SnP2O7 in R-3 / r2SCAN / energy of formation: -2.23 eV per atom
NiGeO$_{3}$ in R$\bar{3}$, No. 148 / r2SCAN+U / energy of formation: -1.66 eV per atom
InAsSe$_{3}$ in Fdd2, No. 43 / r2SCAN+rVV10 / energy of formation: -0.41 eV per atom
Sr2MgP2 in Cmc21, (021) surface / r2SCAN+rVV10 (remark: may be polar) / surface energy: 1.01 J/m²
hexagonal FeInO$_{3}$ / r2SCANh / largest atomic moment: 3.82 μB / magnetisation: 0.00 T / lead of parallel spins over the best other order: -204 meV per magnetic atom
VMoS4F in P1 / r2SCAN+rVV10 (remark: the magnetic order is undecided) / net moment: 0.12 μB per atom
germanium(IV) nitride in Imma, No. 74 / HSE06 / theoretical least direct gap: 2.05 eV / theoretical band gap with spin-orbit coupling: 2.05 eV
zirconium oxynitrate in P2$_{1}$/c, No. 14 / r2SCAN+rVV10 / density: 3.12 g/cm³ / energy above competing phases: 91 meV/atom / cohesive energy: 4.78 eV/atom
Sc$_{3}$GeSe$_{2}$ in Immm, No. 71 / r2SCAN / density: 4.90 g/cm³ / energy above competing phases: -19 meV/atom / cohesive energy: 5.11 eV/atom / states at Fermi level: 0.31 per eV per atom
Cu$_{4}$FeGa$_{3}$Rh$_{2}$O$_{11}$ in P3m1, No. 156 / r2SCAN+U / largest atomic moment: 4.00 μB / lead of parallel spins over the best other order: -9 meV per magnetic atom
TaW$_{2}$N$_{5}$ in Cmcm, No. 63 / r2SCAN / volume: 12.3 Å³ per atom
Zr$_{3}$CoZn in I4mm, No. 107 / r2SCAN / theoretical band gap: 0.00 eV
ZnFeInO$_{4}$ in R3m, No. 160 / r2SCAN+U / theoretical least direct gap: 1.94 eV
MgBe$_{2}$H$_{6}$ in C2/c, No. 15 / r2SCAN (remark: the crystal is unstable) / energy to give off H2: 0.19 eV per molecule
NaZnFeO$_{3}$ in Cc, No. 9 / r2SCAN / energy of formation: -1.71 eV per atom
Mn$_{2}$Rh$_{2}$S$_{5}$ in P3m1, No. 156 / PET-OMat, harmonic, on a structure that the potential relaxed and DFT didn't / lowest optical phonon at Γ (negative if imaginary) by a learned potential: 14 cm⁻¹ / highest phonon at Γ without the LO shift by a learned potential: 372 cm⁻¹ / lowest phonon among the waves that double the cell (negative if imaginary) by a learned potential: -8 cm⁻¹ / top of the phonon spectrum by a learned potential: 372 cm⁻¹
NbOF in P-1 / HSE06 / volume: 13.9 Å³ per atom
Cu$_{4}$Ge$_{2}$Sb$_{5}$ in P3, No. 143, spin-restricted / r2SCAN+rVV10 / theoretical band gap: 0.00 eV
Zr$_{9}$C$_{8}$Sb$_{2}$ in P$\bar{6}$m2, No. 187 / r2SCAN / net moment: 0.00 μB per atom
La2CuAlO6 in R-3 / r2SCAN+U / energy of formation: -2.94 eV per atom
Zn2ZrS4 in Pnnm / r2SCAN+rVV10 / volume: 20.6 Å³ per atom
Cs$_{2}$NiAs$_{2}$ in P2$_{1}$/c, No. 14 / r2SCAN / density: 3.92 g/cm³ / energy above competing phases: 211 meV/atom / cohesive energy: 2.68 eV/atom / states at Fermi level: 0.49 per eV per atom
quartz-type aluminium arsenate / HSE06 / theoretical band gap: 6.32 eV
AuGa$_{3}$O$_{6}$ in P2$_{1}$/c, No. 14 / HSE06 / energy of formation: -1.42 eV per atom
Lu$_{2}$Co$_{3}$Ru in P6$_{3}$/mmc, No. 194 / r2SCAN / volume: 15.3 Å³ per atom
Mn$_{4}$Ir$_{3}$Al in P4/mmm, No. 123 / r2SCAN / volume: 13.8 Å³ per atom
BaMgPF in P4/nmm, No. 129 / r2SCAN / volume: 22.2 Å³ per atom
aluminum nitride in P4$_{2}$/mnm, No. 136 / r2SCAN / energy of formation: -1.60 eV per atom [experiment: AlN (hexagonal, P63mc): formation enthalpy -318.6 kJ/mol, or -1.651 eV/atom]
Sc$_{3}$MoO$_{6}$ in R$\bar{3}$, No. 148 / r2SCAN+U / net moment: 0.00 μB per atom
Ba$_{2}$IrHO$_{3}$ in Immm, No. 71 / r2SCAN / volume: 14.9 Å³ per atom
Ag$_{2}$Zn$_{2}$O$_{5}$ in P2$_{1}$/c, No. 14 / r2SCAN / density: 6.44 g/cm³ / energy above competing phases: 63 meV/atom / cohesive energy: 3.28 eV/atom
aluminum oxide(101) slab in Cmc2$_{1}$, No. 36 / r2SCAN (remark: may be polar) / surface energy: 1.43 J/m² [experiment: Al2O3 (phase not stated): mean surface energy 0.905 J/m² (face)]